Calculated properties

According to r2SCAN+rVV10, P42/mnm MgF2(100) on monolayer WS2 (remark: this method missed its lab check) has a normal component of the film's electronic dielectric tensor of 1.96.
At the DFT-r2SCAN level, Mo2C on SiGe(001) shows an interface energy of 1.60 J/m^2.
According to r2SCAN+rVV10, Fd-3m SrPd2(110) on a F-43m ZnSe(110) substrate has a shortest interfacial contact distance of 2.45 Å and an interface dipole of -2.29 eV.
At the r2SCAN+rVV10 level, Fm-3m Rh(111) on a Fm-3m Al(111) substrate shows a work per unit area to separate the interface into two free surfaces of 4.81 J/m^2, a shortest interfacial contact distance of 2.32 Å and a Φ(Rh) − Φ(Al) of 1.09 eV.
According to r2SCAN+rVV10, Cmce Bi2TeO6(010) on a Pnma GeSe(001) substrate has a work per unit area to separate the interface into two free surfaces of 0.78 J/m^2, a shortest interfacial contact distance of 1.80 Å and an interface dipole of 0.28 eV.
According to DFT-r2SCAN, AuRe on amorphous ZrO2 (remark: a learned potential made the glass; this method failed a lab check: effective work function on HfO₂) has an EWF of 4.487 eV.
According to HSE06 with r2SCAN's spin-orbit shift, a SnS/PdSe2 van der Waals heterostructure has a calculated band gap Eg of PdSe2 of 2.252 eV and a calculated band gap Eg of SnS of 2.126 eV.
According to r2SCAN with HSE06 band edges, GaN(0001) with a Ni3Ge overlayer (remark: this method failed its lab check) has an n-type SBH of 1.38 eV and a p-type SBH of 1.77 eV.
According to r2SCAN+rVV10, Pm-3n Nb3Te(111) on a P-3m1 HfSe2(0001) substrate has a shortest interfacial contact distance of 2.63 Å and an interface dipole of -1.42 eV.
At the r2SCAN with HSE06 band edges level, NiGe on 3C-SiC(001) (remark: this method failed its lab check) shows an n-type SBH of 0.60 eV and a p-type SBH of 1.62 eV.
At the r2SCAN+rVV10 with HSE06 band edges level, Sn(100) on an YVO4(100) substrate shows an n-type SBH of 0.30 eV.
At the r2SCAN with HSE06 band edges level, a crystalline Mo3Pd/Al2O3 gate stack, with 7 O/nm² at the interface (remark: a learned potential made the glass; doubtful) shows a p-type SBH of 3.362 eV.
According to HSE06 + spin-orbit coupling, the junction between InxAl1−xSb (x = 0.8125) and InSb grown on In0.8125Al0.1875Sb(001) has a ΔEc (InSb relative to In0.8125Al0.1875Sb) of -0.205 eV, a ΔEv (In0.8125Al0.1875Sb relative to InSb) of -0.121 eV, a calculated band gap Eg of In0.8125Al0.1875Sb of 0.423 eV and a calculated band gap Eg of InSb of 0.098 eV.
At the r2SCAN with HSE06 band edges level, Ti5Ge3 on AlN(10-10) (remark: this method failed its lab check) shows an n-type SBH of 2.60 eV and a p-type SBH of 3.01 eV.
At the r2SCAN+rVV10 with HSE06 band edges level, P212121 Rb2S5(001) with a F-43m BP(110) overlayer shows a ΔEv (BP relative to Rb2S5) of 0.51 eV and a ΔEc (BP relative to Rb2S5) of -0.30 eV.
At the HSE06 + spin-orbit coupling level, the junction between InxGa1−xAs (x = 0.75) and AlAs1−xSbx (x = 0.375) grown on InP(110) shows a ΔEc (AlAs0.625Sb0.375 relative to In0.75Ga0.25As) of 0.926 eV, a ΔEv (In0.75Ga0.25As relative to AlAs0.625Sb0.375) of 0.170 eV, a calculated band gap Eg of In0.75Ga0.25As of 0.473 eV and a calculated band gap Eg of AlAs0.625Sb0.375 of 1.568 eV.
At the r2SCAN+rVV10 level, Pnma SrHfO3(010) on a Fm-3m PbS(100) substrate shows a work per unit area to separate the interface into two free surfaces of 1.37 J/m^2, a shortest interfacial contact distance of 2.64 Å and an interface dipole of -0.31 eV.
According to DFT-r2SCAN, H-terminated diamond(111) with a TaSi2 overlayer has an interface energy of 1.39 J/m^2.
According to DFT-r2SCAN, a crystalline AuRu/ZrO2 gate stack (remark: a learned potential made the glass; this method failed its lab check) has an EWF of 4.666 eV.
At the r2SCAN+rVV10 level, P63/mmc Pt2Si3(10-10) on Fm-3m AgBr(100) shows a shortest interfacial contact distance of 2.32 Å and an interface dipole of -0.52 eV.
At the DFT-HSE06 level, P-4m2 Si3Ge(112) [diamond structure (110)] with a F-43m AlP(110) overlayer, coincidence cell 2 (remark: this method missed its lab check) shows a ΔEv (AlP relative to Si3Ge) of -1.27 eV and a ΔEc (AlP relative to Si3Ge) of 0.15 eV.
According to r2SCAN+rVV10, P42/mnm RuO2(100) on a Fm-3m CdO(100) substrate has a shortest interfacial contact distance of 1.93 Å and an interface dipole of 1.31 eV.
At the DFT-r2SCAN level, GaN covered by B0.5Si0.5O0.39N0.91 (remark: a learned potential made the glass) shows a density of the dielectric of 2.264 g/cm^3 and a high-frequency dielectric constant of the insulator of 2.944.
At the r2SCAN+rVV10 level, P6/mmm YB2(11-20) on a R-3m RbLaO2(10-14) substrate shows a shortest interfacial contact distance of 2.23 Å and an interface dipole of 2.24 eV.